First-principles data

Task: estimate the PBEsol result for GaB2As2Sb (Imm2).
Answer: density of states within about 0.2 eV of the Fermi energy 0.185 states/eV per atom

Task: estimate the rVV10 result for C₄O₂S₄ (P2₁/c) (at 1 GPa).
Answer: electron effective mass m* 3.40 m_0